Simulation summary

NbAsO₃ (Immm) by r2SCAN+rVV10 -> mass density 6.11 g/cm³, energy relative to competing phases 196 meV/atom, atomization energy per atom 5.75 eV/atom, density of states at the Fermi energy 0.05 per eV per atom
Ni₂MoSi₂ (P2₁/m) by r2SCAN -> mass density 7.16 g/cm³, energy relative to competing phases 84 meV/atom, atomization energy per atom 5.28 eV/atom, density of states at the Fermi energy 0.53 per eV per atom
Zn₂NiMnHfGe₄ (Cm) by r2SCAN -> mass density 7.47 g/cm³, energy relative to competing phases 67 meV/atom, atomization energy per atom 3.88 eV/atom, density of states at the Fermi energy 0.21 per eV per atom
GaAl2BN4 (P21) by r2SCAN -> mass density 4.01 g/cm³, atomization energy per atom 5.60 eV/atom
VCu2Zn (Pmmm) by r2SCAN -> mass density 8.14 g/cm³, energy relative to competing phases 18 meV/atom, atomization energy per atom 3.53 eV/atom, density of states at the Fermi energy 0.51 per eV per atom
Cu₃Ni₂Fe₃ (P4mm) by r2SCAN -> mass density 8.61 g/cm³, energy relative to competing phases 97 meV/atom, atomization energy per atom 4.33 eV/atom, density of states at the Fermi energy 0.76 per eV per atom
Sc2Mn3Fe (P63/mmc) by PBEsol -> mass density 6.48 g/cm³, energy relative to competing phases -10 meV/atom, density of states at the Fermi energy 0.84 per eV per atom
HfPdBi₂O₆ (Pmna) by r2SCAN+rVV10 -> mass density 9.83 g/cm³, atomization energy per atom 5.20 eV/atom
InGe3N5 (P21) by r2SCAN -> mass density 5.77 g/cm³, energy relative to competing phases 130 meV/atom, atomization energy per atom 4.24 eV/atom
ZnPd₂Ni (P4/mmm) by r2SCAN -> mass density 10.43 g/cm³, energy relative to competing phases 83 meV/atom, atomization energy per atom 3.86 eV/atom, density of states at the Fermi energy 0.51 per eV per atom
In₃O₄ (P3̄) by r2SCAN -> mass density 7.19 g/cm³, energy relative to competing phases 58 meV/atom, atomization energy per atom 4.36 eV/atom, density of states at the Fermi energy 0.06 per eV per atom
MoZr₃N₆ (Ibca) by r2SCAN -> mass density 6.03 g/cm³, energy relative to competing phases 76 meV/atom, atomization energy per atom 6.46 eV/atom